Relaxed structures from a DFT study of a free-standing (110) film of 5 cation layers cut from tetragonal (P42/nmc) Hf0.5Zr0.5O2; indexed on a 3.6 × 3.6 × 5.2 Å cell, Hf and Zr in alternate planes, bare

They can include metastable forms, forms that only their symmetry keeps from distorting, and reference structures, such as a clean host or a free molecule. Many lattices were held, and may come from another functional. Learned potentials proposed many of the starting structures, and made any amorphous part.

A film (5 Hf, 20 O and 5 Zr atoms), relaxed in r2SCAN+rVV10:
30
Lattice="5.0625 0 0 0 5.1806 0 0 0 26.6" pbc="T T F"
O 1.378 4.78 6.975
O 3.979 2.029 7.197
Hf 0.166 3.511 7.896
Zr 2.662 0.789 8.058
O 1.406 2.229 8.7
O 3.746 4.383 8.991
O 1.193 4.647 9.577
O 3.557 1.623 9.922
Hf 2.326 3.184 10.467
Zr 4.846 0.352 10.812
O 1.049 1.903 11.345
O 3.792 3.935 11.74
O 1.274 4.309 12.182
O 4.017 1.191 12.62
Hf 0.193 2.776 13.11
Zr 2.717 5.088 13.49
O 1.466 1.49 14.002
O 3.793 3.514 14.407
O 1.247 3.893 14.846
O 3.544 0.762 15.289
Hf 2.312 2.335 15.784
Zr 4.855 4.666 16.14
O 1.022 1.074 16.677
O 3.753 3.152 17.019
O 1.248 3.464 17.6
O 3.951 0.43 17.934
Hf 0.133 1.903 18.494
Zr 2.697 4.357 18.765
O 1.442 0.699 19.404
O 3.968 3.083 19.625

A film (5 Hf, 20 O and 5 Zr atoms), relaxed in r2SCAN+rVV10:
30
Lattice="5.0625 0 0 0 5.1806 0 0 0 26.6" pbc="T T F"
O 0.694 1.594 6.989
O 3.436 4.207 7.22
Zr 1.935 0.309 7.87
Hf 4.603 2.855 8.111
O 3.175 1.576 8.713
O 1.068 3.985 9.002
O 0.765 1.371 9.593
O 3.753 3.739 9.931
Hf 2.219 2.495 10.496
Zr 4.99 5.071 10.799
O 3.481 1.195 11.37
O 1.448 3.967 11.745
O 1.102 1.434 12.229
O 4.12 4.208 12.574
Zr 2.636 0.344 13.172
Hf 0.321 2.919 13.47
O 3.892 1.633 14.088
O 1.757 4.066 14.403
O 1.488 1.465 14.924
O 4.345 3.897 15.14
Hf 2.997 2.625 15.884
Zr 0.562 5.16 16.03
O 4.145 1.208 16.764
O 1.56 3.634 16.964
O 1.44 0.888 17.799
O 3.939 3.555 17.791
Hf 0.021 2.102 18.591
Zr 2.53 4.624 18.739
O 3.871 0.841 19.503
O 1.279 3.352 19.611

A film (5 Hf, 20 O and 5 Zr atoms), relaxed in r2SCAN+rVV10:
30
Lattice="5.0625 0 0 0 5.1806 0 0 0 26.6" pbc="T T F"
O 0.96 1.274 7.005
O 3.667 3.869 7.184
Zr 2.21 5.172 7.879
Hf 4.852 2.549 8.097
O 3.474 1.23 8.769
O 1.281 3.699 8.964
O 1.045 1.08 9.612
O 3.954 3.486 9.882
Hf 2.503 2.177 10.524
Zr 0.134 4.8 10.772
O 3.801 0.967 11.466
O 1.598 3.639 11.699
O 1.41 1.106 12.225
O 4.202 3.841 12.511
Zr 2.897 0.001 13.3
Hf 0.509 2.592 13.301
O 4.202 1.341 14.09
O 1.411 4.076 14.376
O 1.599 1.543 14.902
O 3.803 4.214 15.133
Zr 0.135 0.381 15.828
Hf 2.505 3.005 16.076
O 3.955 1.695 16.719
O 1.048 4.102 16.988
O 1.283 1.483 17.638
O 3.477 3.953 17.831
Hf 4.855 2.635 18.502
Zr 2.213 0.012 18.721
O 3.67 1.314 19.417
O 0.963 3.91 19.595
